Computed values

Q: What does PBEsol give for rhombohedral InAl3PSb3 in R3m, no. 160 (uniaxial strain ε = -3% along [11-20])?
A: The minimum optical phonon frequency ω_min at the Γ point (imaginary modes negative) is 37.35 cm-1.

Task: estimate the LDA result for cubic Zn3Al in Pm-3m, no. 221.
Answer: minimum optical phonon frequency ω_min at the Γ point (imaginary modes negative) 104.4 cm-1

Q: What does PBEsol give for hexagonal Ti3Co2Ir3 in P-62m, no. 189?
A: The minimum optical phonon frequency ω_min at the Γ point (imaginary modes negative) is 86.62 cm-1.

Task: estimate the MACE-MPA-0+D3(BJ) (machine-learned potential) result for rhombohedral Sb4Se3 in R-3m, no. 166 (uniaxial strain ε = -1% along [1-100]).
Answer: minimum optical phonon frequency ω_min at the Γ point (imaginary modes negative) 41.84 cm-1

Q: What does HSE06 give for monoclinic CsNaIn2Br4 in P2/m, no. 10?
A: The minimum optical phonon frequency ω_min at the Γ point (imaginary modes negative) is -43.25 cm-1.

Q: What does r2SCAN+D3(BJ) give for rhombohedral zirconia in R-3m, no. 166?
A: The minimum optical phonon frequency ω_min at the Γ point (imaginary modes negative) is 118.5 cm-1.

Task: estimate the PBEsol result for orthorhombic WRuCoNi in Pmmm, no. 47 ((001) in-plane biaxial strain of +3%).
Answer: minimum optical phonon frequency ω_min at the Γ point (imaginary modes negative) 72.48 cm-1

Task: estimate the MEAM (force field) result for Mn5Fe in P-62m (+3.38% shear strain between [11-20] and [1-100]).
Answer: minimum optical phonon frequency ω_min at the Γ point (imaginary modes negative) 110.1 cm-1